DFT results

When the gas-phase dissociative ionization e⁻ + AlEtCl → AlCl⁺ + C2H5 + 2 e⁻ is calculated with PBE0-D3(BJ)//ωB97X-D3(BJ) (remark: not checked against measurements), the 0 K thermochemical threshold energy is 10.45 eV.